DFT results

When CsBaP (P4/nmm, no. 129) is calculated with PET-OMat-S+D3(BJ) (machine-learned potential), the wavenumber of the lowest-lying optical phonon at the Brillouin zone centre (negative if imaginary) is 38.56 cm⁻¹.